Within DFT (PBEsol), the band of the symmetric N-C stretch of CH3 bonded to N (mixed with the torsion of OH bonded to Si; Si-O stretch of OH bonded to Si; the lower in wavenumber of 2 such; one mode per cell) at the reacting site after the step O-H* + SiMe2(NMe2)2 → O-SiMe(NMe2)2* + CH4 on α-cristobalite SiO2(101) surface with 4.9 single silanol groups per nm² (A_cell = 1.6 nm²) (remark: not checked against measurements; the product may have lower forms) is found to have a per-cell infrared absorption intensity for light polarized normal to the surface of 41 km/mol.

Within DFT (PBEsol), the band of the bend of GeH bonded to Ge and two Si (2 modes per cell) at the reacting site after the step SnH4(g) → SnH3* + H* (at the two atoms of one dimer (bare Ge and bare Ge)) on H/Si(001)-(2×1) (fully covered apart from the reacting sites) (A_cell = 2.4 nm²) (remark: not checked against measurements; the product may have lower forms) is found to have a per-cell infrared absorption intensity for light polarized normal to the surface of 0.6 km/mol.